Calculated properties

According to DFT (r2SCAN), cubic Laves phase HfZn₂ has a free-carrier plasma frequency of 4.25 eV, a root mean square (RMS) electron velocity on the Fermi surface of 4.98 ×10⁵ m/s, a ρ0 × λ of 14.4 ×10⁻¹⁶ Ω m² and a spin polarisation of the current of 2 %.